DFT results

r²SCAN ΔSCF on r²SCAN+rVV10 geometries gives a C atom (in a molecule with no bond to the surface; bonded to 3 H and C; C-C 1.51 Å; one of 3 alike) of intact adsorbed Zr(NEtMe)4 on α-cristobalite SiO2(101) with 4.9 single silanols per nm² (coverage 0.61 per nm²) (remark: not checked against measurements; at best metastable, as a reacted form is lower) a ΔBE(C 1s) relative to the C bonded to 3 H and C in gaseous tetrakis(ethylmethylamino)zirconium of -0.18 eV, an initial-state part of the C 1s shift (relative to C bonded to 3 H and C in gaseous Zr(NEtMe)4) of 0.57 eV and a final-state (screening) part of the C 1s shift (relative to C bonded to 3 H and C in gaseous Zr(NEtMe)4) of -0.75 eV. harmonic transition-state theory on RPBE//rev-vdW-DF2 gives the dissociation of adsorbed CNH2 into adsorbed CNH and H on the Al/Ru-terminated RuAl(110) surface a log₁₀ of the forward rate constant kf (s⁻¹) at 200 °C of -0.1, a log₁₀ of the forward rate constant kf (s⁻¹) at 300 °C of 2.2, a log₁₀ of the forward rate constant kf (s⁻¹) at 400 °C of 3.9 and a log10 of the reverse rate constant in s⁻¹ at 300 °C, per site at unit coverages of 1.9. HSE gives the V_O–V_O pair in rutile germanium(IV) oxide [P42/mnm] (charge +1, spin 1/2, about C2h symmetry, nucleus: O with 3 Ge at 1.86 to 1.87 Å, 1.86 Å from the atom with the most spin, mean of 2 alike) an isotropic ¹⁷O hyperfine constant A_iso of -45.7 MHz, an anisotropic ¹⁷O hyperfine coupling constant b (A∥ = a + 2b) of -7.22 MHz, a nuclear quadrupole coupling constant of ¹⁷O of 7.79 MHz, an asymmetry parameter η of 0.08, a net spin within the atom's Voronoi cell of 0.045 electrons and a s-orbital spin population in the atom's PAW sphere of 0.005 electrons. HSE06 ΔSCF predicts that an O atom (bonded to 2 Al at 1.74 to 1.82 Å and 1 Ga at 1.83 Å; 4.8 Å from the defect's centre; 0.2 Å into the amorphous Al2O3 from the interface) at an O vacancy (charge 0; 0.2 Å into the amorphous InGa3Zn2O8 from the interface) in a stack of all-amorphous Al2O3-on-InGa3Zn2O8 stack (remark: atoms' shifts narrowly missed their lab check; one small model of the interface) has an O 1s binding energy shift relative to the average inside the defect-free amorphous Al2O3 of 0.04 eV. HSE06 on r²SCAN geometries gives an O atom (bonded to 4 Zn at 1.95 to 1.99 Å) in amorphous Ga-Zn oxide (Ga:Zn = 1:5) (defect-free, quenched sample 4) (remark: such values missed their lab check; a learned potential made the glass) a C_Q(¹⁷O) of 1.21 MHz. r²SCAN gives an O atom (bonded to 3 Ga; 3.61 Å from the defect) at interstitial H (charge +1; as a hydroxyl; nearest metals Ga at 2.4 Å, Ga at 2.5 Å, Ga at 2.9 Å, Ga at 3.1 Å and Zn at 3.3 Å) in amorphous ternary oxide containing gallium and zinc in a mole ratio of 5 to 1 (remark: such values missed their lab check; a learned potential made the glass) a C_Q(¹⁷O) of 5.37 MHz and an electric field gradient asymmetry parameter of 0.40. HSE gives Bi_Y in C-type yttrium sesquioxide (on the Y site with 6 O neighbours at a mean 2.28 Å, net spin 0 μB at charge +2 and 1 μB at charge +1) (remark: one charge is never the lowest (negative U)) a mass-weighted structural difference ΔQ = (Σ mi ΔR_i²)^½ between charge states +2 and +1 of 1.68 amu^½ Å and a maximum ionic displacement between the +2 and +1 charge states of 0.15 Å. r²SCAN gives an O atom (bonded to 2 In and 1 Ga; to 2 In and 2 Ga without the defect; 3.92 Å from the defect) at interstitial H (charge -1; as a hydroxyl; nearest metals Ga at 2.4 Å, Ga at 2.5 Å, In at 2.6 Å, Ga at 2.7 Å and In at 2.9 Å) in amorphous InGaZnO_x (In/Ga/Zn molar ratio 2/3/1) (remark: not checked against measurements; a learned potential made the glass; it may ionize in a larger cell; metals trap two of the electrons, and in HSE06 such forms are almost never as stable as charge +1; without the cell's charged background, about 0.2 eV higher per unit of positive charge; with the core hole its sign may differ) an O 1s BE shift (initial state only) vs. mean O BE of the defect-free film of 0.03 eV and a change in the atom's initial-state O 1s binding energy on introducing the defect of -0.21 eV. rev-vdW-DF2 predicts that hydrogen transfer from adsorbed BH2N(C(CH3)(NCH3))(CH3) to the Ru(10-11) surface leaving adsorbed BHN(C(CH3)(NCH3))(CH3) has a dTS(B-H), breaking bond of 1.83 Å, a rigid-slab imaginary frequency at the first-order saddle point, given as a positive number of 555 cm-1, a Q_ads^TS (Bader, net) of -0.62 e and a change in forward activation energy on including zero-point energy of -0.09 eV. rev-vdW-DF2 predicts that a PtSe2/CuBiP2S6 heterostructure (monolayer on polar monolayer) (√3×√3 on 1×1 cells, rotated by 30°, the polar layer strained to fit, the polar layer's dipole towards PtSe2, which lies on its side with the Cu) (remark: not checked against measurements) has an E_VBM − E_vac (top side) of -5.695 eV and an E_CBM − E_vac (top side) of -4.548 eV. HISS gives Au_In in cubic diindium trioxide (on the In site with 6 O neighbours at a mean 2.19 Å, net spin 1 μB at charge +1 and 0 μB at charge 0, in a metastable form at charge +1) (remark: one charge is never the lowest (negative U); such values missed their lab check) a vertical emission energy for radiative electron capture at charge state +1 of 0.99 eV and a vertical electron photoionization energy of the defect in charge state 0 of 3.21 eV. B3LYP-D4/C-PCM predicts that the second intermediate in the aqueous cleavage of the Si-N bond of Si(NHSiH3)(OH)2-NHSiH3 (a cluster model of silicon nitride) by HO2⁻ (keeping its O-O bond) (3 further explicit waters, etchant at 1 mol/L, associative path; at this point: adduct) has a Si–N(leaving group) distance of 2.089 Å.